First-principles data

We ran transition-state theory on rev-vdW-DF2//r²SCAN+rVV10 on tricarbonyl(1,3-cyclohexadiene)ruthenium adsorbed on a full inhibitor layer of acetylacetone (enol) (bound by Hacac + NH2* → C5H7O2* + NH3; 3.4 per nm²), less one molecule per cell, on amorphous Si3N4 with 4.3 NH2 and 4.3 NH per nm² (1.16 nm² cell, gas at 10 Pa) (remark: not checked against measurements; one patch of a glass that a learned potential made; the slab has a lower form; with estimated vibrations) and found that its log10 θ_mol,eq (fractional, non-reactive) at 250 °C is -8.5.

We ran transition-state theory on rev-vdW-DF2//r²SCAN+rVV10 on tetrakis(dimethylamido)hafnium adsorbed on a full inhibitor layer of 2,2,6,6-tetramethyl-3,5-heptanedione (enol) (bound by Hthd + OH* → C11H19O2* + H2O; 1.4 per nm²) on non-crystalline SiO2 with 4.1 surface OH groups per square nanometer (1.45 nm² cell, gas at 10 Pa) (remark: not checked against measurements; one patch of a glass that a learned potential made; the reference layer relaxed to a lower form; the slab has a lower form; with estimated vibrations) and found that its log10 θ_mol,eq (fractional, non-reactive) at 250 °C is -8.7.

We ran transition-state theory on optB88-vdW//r²SCAN+rVV10 on butylamine adsorbed on bare Cu(111) (0.88 nm² cell, gas at 10 Pa) (remark: not checked against measurements) and found that its log10 θ_mol,eq (fractional, non-reactive) at 250 °C is -3.4.

We ran transition-state theory on optB88-vdW//r²SCAN+rVV10 on dicarbonyl(methylcyclopentadienyl)(nitrosyl)molybdenum adsorbed on a full inhibitor layer of butanethiol (bound by BuSH → C4H9* + S* + ½ H2; 2.7 per nm²) on bare W(110) slab (1.48 nm² cell, gas at 10 Pa) (remark: not checked against measurements; with estimated vibrations) and found that its log10 θ_mol,eq (fractional, non-reactive) at 250 °C is -5.8.

We ran transition-state theory on r²SCAN+rVV10 on BCl3 adsorbed on amorphous HfO2 with 6.7 OH per nm² (1.19 nm² cell, gas at 10 Pa) (remark: not checked against measurements; includes a surface proton's move; one patch of a glass that a learned potential made) and found that its log10 θ_mol,eq (fractional, non-reactive) at 250 °C is 0.0.

We ran transition-state theory on optB88-vdW//r²SCAN+rVV10 on MoO2Cl2 adsorbed on a full inhibitor layer of HCOOH (bound by HCOOH → CHO2* + ½ H2; 5.6 per nm²) on TiN(100) (clean surface) (1.78 nm² cell, gas at 10 Pa) (remark: not checked against measurements; with estimated vibrations) and found that its log10 θ_mol,eq (fractional, non-reactive) at 400 °C is -8.7.

We ran transition-state theory on r²SCAN+rVV10 on butanethiol adsorbed on non-crystalline Ta2O5 with 4.7 surface OH groups per square nanometer (1.27 nm² cell, gas at 10 Pa) (remark: not checked against measurements; one patch of a glass that a learned potential made; the slab has a lower form) and found that its log10 θ_mol,eq (fractional, non-reactive) at 250 °C is -2.9.

When aniline adsorbed on bare WC(0001), ending in W (0.88 nm² cell, gas at 10 Pa) is calculated with transition-state theory on rev-vdW-DF2//r²SCAN+rVV10 (remark: not checked against measurements), the log10 θ_mol,eq (fractional, non-reactive) at 250 °C is 0.0.